DFT results

| compound | space group | case | functional | remark | result |
|---|---|---|---|---|---|
| 1T-HfTe2 | P-3m1 | Lu substituting for Hf, 11.1% Lu | r2SCAN+D3(BJ) | - | density of states within about 0.4 eV of the Fermi level 0.161 states/eV per atom |
| fluorite-type Al$_2$Cu | Fm-3m | - | DFT-PBEsol | - | density of states within about 0.4 eV of the Fermi level 0.298 states/eV per atom |
| Pt2Si | Fmmm | neutral Pt vacancy, under +1.2% of biaxial strain in the (110) plane, 24-atom cell | DFT-PBEsol | - | density of states within about 0.4 eV of the Fermi level 0.309 states/eV per atom |
| trigonal ordered Sn$_{0.25}$Si$_{0.25}$Ge$_{0.5}$ | P3m1 | - | revTPSS | - | density of states within about 0.4 eV of the Fermi level 0.116 states/eV per atom |
| orthorhombic LaSb$_2$ | Cmce | - | WC | doubtful | density of states within about 0.4 eV of the Fermi level 0.391 states/eV per atom |
| rhombohedral CoNiSi$_4$ | R-3m | tin substitutional on silicon (10-fold site), Sn doping level: 6.25% | DFT-PBE | - | density of states within about 0.4 eV of the Fermi level 0.198 states/eV per atom |
| trigonal MoS$_3$TaTe | P3m1 | neutral vacancy on the sulfur sublattice (site 1 of 3), 24-atom simulation cell | PBE+D3(BJ) | - | density of states within about 0.4 eV of the Fermi level 0.593 states/eV per atom |
| TaNb | Pm-3m | - | vdW-DF-cx | - | density of states within about 0.4 eV of the Fermi level 1.326 states/eV per atom; shear modulus (Hill average) 49.05 GPa; Young's modulus (Hill average) 135.9 GPa; energy of mixing from Nb and Ta in the Im-3m structure -0.860 meV/atom; Poisson's ratio (Hill average) 0.386; longitudinal speed of sound in a polycrystal 4.534 km/s |